DFT results

| Formula | Space group | Case | Method | Remark | Surface energy σ [J m-2] |
|---|---|---|---|---|---|
| Ge1 Pt8 | I4/mmm | (100) face, film thickness 4.1 Å | r²SCAN | - | 2.2 |
| N1 Ti3 Zn1 | P6_3/mmc | (10-10) face, film thickness 14.7 Å | LDA | doubtful: it includes the strain energy of another functional's geometry | 2.3 |
| ordered Ta0.875Nb0.125 | I4/mmm | (100) face, film thickness 11.6 Å | HSE06 | doubtful: it includes the strain energy of another functional's geometry | 2.6 |
| Mg5Zn4Al4 | I4/m | (101) surface, 7.6 Å film | HSE06 | doubtful: it includes the strain energy of another functional's geometry | 0.8 |
| L12 TaRh3 | - | (111) face, film thickness 8.9 Å | PET-MAD-S 1.6 (machine-learned potential) | - | 2.6 |
| ThSe | Pm-3m | (110) surface, 5.1 Å film | HSEsol | doubtful: it includes the strain energy of another functional's geometry | 1.1 |
| Np1 S2 | P4/nmm | (001) face, film thickness 22.4 Å | PBEsol | - | 0.6 |
| Au1 Ni1 Pd2 | R-3m | (11-20) face, film thickness 5.5 Å | HSE12s | doubtful: it includes the strain energy of another functional's geometry | 1.4 |
| ordered MgSe0.5Te0.5 | R3m | (11-20) face, film thickness 15.3 Å | HSE12 | doubtful: it includes the strain energy of another functional's geometry | 0.4 |
| Au2 Ge2 Mg1 Sr1 | P-3m1 | (11-20) face, film thickness 4.4 Å | PBEsol | - | 0.9 |
| CaIrSn | P-62m | (10-10) surface, 6.2 Å film | MS0 | doubtful: it includes the strain energy of another functional's geometry | 1.2 |
| Ru5 W1 | P-62m | (10-10) face, film thickness 12.2 Å | r2SCAN+rVV10 | - | 3.8 |
| Ge1 S4 Sc5 | I4/m | (110) face, film thickness 11.7 Å | LDA | doubtful: it includes the strain energy of another functional's geometry | 1.1 |
| IrAl3 | P63/mmc | (0001) surface, 15.5 Å film | r²SCAN | - | 1.5 |
| ordered Ba0.2Ca0.8Te | C2/m | (110) face, film thickness 8.6 Å | HSE06 | - | 0.7 |
| Ba2 Bi2 In2 P1 | C2/m | (010) face, film thickness 4.3 Å | HISS | doubtful: it includes the strain energy of another functional's geometry | 0.5 |
| ThP2S6 | P42/m | (101) surface, 11.3 Å film | HSE06 | doubtful: it includes the strain energy of another functional's geometry | 0.3 |
| NaO2Cl | C2/c | (010) surface, 12.9 Å film | SevenNet-0 (machine-learned potential) | - | 0.2 |
| Al1 Ir1 La1 | Pnma | (010) face, film thickness 4.2 Å | PET-OMAD-S (machine-learned potential) | - | 1.1 |
| HfSb2 | I4/mcm | (101) surface, 9.0 Å film | PBEsol | - | 0.9 |
| Pt2AgB | R3m | (11-20) surface, 7.6 Å film | HSE06 | doubtful: it includes the strain energy of another functional's geometry | 1.4 |
| Cu5 In1 | Cmmm | (100) face, film thickness 3.8 Å | HSE06 | doubtful: it includes the strain energy of another functional's geometry | 1.2 |
| C1 Cd1 N2 | R-3m | (10-10) face, film thickness 5.1 Å | LDA | - | 1.1 |
| As1 Ge1 P1 Zn1 | Cc | (010) face, film thickness 3.9 Å | PET-MAD-S 1.6 (machine-learned potential) | - | 0.7 |
| Ge1 Zr1 | Pnma | (110) face, film thickness 6.8 Å | BEEF-vdW | doubtful: it includes the strain energy of another functional's geometry | 1.5 |
| ThCr2Si2-type BaRh2As2 | - | (101) face, film thickness 11.5 Å | r²SCAN | - | 0.8 |
| O4 Ti1 V1 | P2_1/m | (010) face, film thickness 9.2 Å | LDA+U | doubtful: it includes the strain energy of another functional's geometry | 0.8 |
| Ga2 In2 Mg7 | C2/m | (100) face, film thickness 6.8 Å | WC | doubtful: it includes the strain energy of another functional's geometry | 0.8 |
| Ge2 K2 O7 Pb2 | P-3 | (10-10) face, film thickness 15.0 Å | r2SCAN+rVV10 | - | 0.8 |
| ordered Sr0.2Ca0.8S | C2/m | (110) face, film thickness 11.4 Å | WC | doubtful: it includes the strain energy of another functional's geometry | 1.2 |
| TiMoSi4 | C2/m | (100) surface, 13.5 Å film | PBEsol | - | 1.5 |
| C1 Hf2 N1 | P4/nmm | (110) face, film thickness 4.6 Å | MACE-MPA-0 (machine-learned potential) | - | 1.7 |